Computed values

Compound & Symmetry & Case & Theory & Remark & Result & observed \\
\hline
Mg$_3$CdN & Pm-3m & - & PBE & - & density of states within about 0.2 eV of the Fermi level 0.329 states/eV per atom; Drude plasma energy (mean over directions) 4.368 eV; resistivity times mean free path, ρλ (mean over directions) 17.74 10⁻¹⁶ Ω m² & - \\
tetrataenite (NiFe) & - & initial symmetry P4/mmm & PBEsol & - & density of states within about 0.2 eV of the Fermi level 0.636 states/eV per atom; mean Fermi velocity 4.565 10⁵ m/s; spin polarisation near the Fermi level -31.71 %; largest spin moment on one atom 2.533 μB & Fe0.5Ni0.5 (alloy, Fm-3m): ordered moment 2.6 μB (for Fe, neutron diffraction and magnetometry) \\
Au5Sn & R32 & -0.75% biaxial strain in the (0001) plane & r²SCAN & - & density of states within about 0.2 eV of the Fermi level 0.244 states/eV per atom & - \\
LiAg & P3m1 & - & PBE & - & density of states within about 0.2 eV of the Fermi level 0.343 states/eV per atom; mean Fermi velocity 9.587 10⁵ m/s & - \\
TaSTe & P-6m2 & - & PBE+D3(BJ) & - & density of states within about 0.2 eV of the Fermi level 1.110 states/eV per atom & - \\
ordered PtIrGe$_{0.5}$Si$_{1.5}$ & Pm & - & LAK & - & density of states within about 0.2 eV of the Fermi level 0.122 states/eV per atom & - \\
Mn6PbGaC2 & P4/mmm & - & PBEsol & - & density of states within about 0.2 eV of the Fermi level 0.781 states/eV per atom; spin polarisation near the Fermi level -41.54 %; largest spin moment on one atom 2.251 μB & - \\
Fe$_2$PtNi & Pmmm & (010) plane strained biaxially by +3% & LDA & - & density of states within about 0.2 eV of the Fermi level 0.748 states/eV per atom; mean Fermi velocity 3.490 10⁵ m/s; spin polarisation near the Fermi level -55.44 %; largest spin moment on one atom 2.692 μB & - \\
CaCdSn$_2$ & P4/mmm & - & PBE+SOC & - & density of states within about 0.2 eV of the Fermi level 0.416 states/eV per atom & - \\
ordered In$_{0.4}$Ga$_{0.6}$Sb & R3m & - & r²SCAN & doubtful & density of states within about 0.2 eV of the Fermi level 0.012 states/eV per atom & - \\
Ni2GeSi & Pmc21 & -0.5% uniaxial strain along [010] & LDA (VWN) & - & density of states within about 0.2 eV of the Fermi level 0.272 states/eV per atom & - \\
V$_2$O$_5$ & Cmmm & - & revTPSS & - & density of states within about 0.2 eV of the Fermi level 0.165 states/eV per atom & - \\
NiMn & R-3m & - & r²SCAN & doubtful & density of states within about 0.2 eV of the Fermi level 1.556 states/eV per atom; mean Fermi velocity 2.911 10⁵ m/s & - \\
ZrNbN$_2$ & Pmm2 & fixed TaNbN$_2$ cell & WC & - & density of states within about 0.2 eV of the Fermi level 0.467 states/eV per atom; mean Fermi velocity 3.697 10⁵ m/s & - \\
Mo4Te3 & R-3m & - & LDA & - & density of states within about 0.2 eV of the Fermi level 0.802 states/eV per atom & - \\
Zr2NbCN2 & Pm & - & PBEsol & - & density of states within about 0.2 eV of the Fermi level 0.535 states/eV per atom & - \\
B2 MgLa & - & (001) plane strained biaxially by -1% & r2SCAN+D3(BJ)-ATM & - & density of states within about 0.2 eV of the Fermi level 0.989 states/eV per atom; mean Fermi velocity 3.718 10⁵ m/s; energy relative to the unstrained cell 0.849 meV/atom; mean in-plane stress, positive in tension -0.452 GPa & - \\
MnGa & Pm-3m & - & r²SCAN & - & density of states within about 0.2 eV of the Fermi level 0.537 states/eV per atom; mean Fermi velocity 4.923 10⁵ m/s; spin polarisation near the Fermi level -56.29 %; largest spin moment on one atom 3.515 μB & - \\
ErGa$_2$ & P6/mmm & (10-10) plane strained biaxially by +1% & SCAN & - & density of states within about 0.2 eV of the Fermi level 0.809 states/eV per atom; mean Fermi velocity 3.587 10⁵ m/s; spin polarisation near the Fermi level -55.96 %; largest spin moment on one atom 2.977 μB & - \\
δ′-NbN & - & - & PBE & - & density of states within about 0.2 eV of the Fermi level 0.199 states/eV per atom; mean Fermi velocity 4.698 10⁵ m/s & - \\
hcp Al & P6$_3$/mmc & - & PBE+D3(BJ) & - & density of states within about 0.2 eV of the Fermi level 0.404 states/eV per atom; mean Fermi velocity 15.16 10⁵ m/s & - \\
PtNiSi$_2$ & Pmc2$_1$ & [010] axis strained uniaxially by -1.2% & PBE & - & density of states within about 0.2 eV of the Fermi level 0.244 states/eV per atom; energy relative to the unstrained cell 0.902 meV/atom; uniaxial stress, positive in tension -2.034 GPa & - \\
CsHgSe & Cmcm & - & PBEsol & - & density of states within about 0.2 eV of the Fermi level 0.952 states/eV per atom & - \\
ε-Fe2N-type W$_2$C & - & - & WC & - & density of states within about 0.2 eV of the Fermi level 0.578 states/eV per atom & - \\